{"formula": "hexagonal CsNdO2", "sg": "P63/mmc", "xc": "HSEsol", "remark": "4f moments left out", "net moment [μB/atom]": 0.00}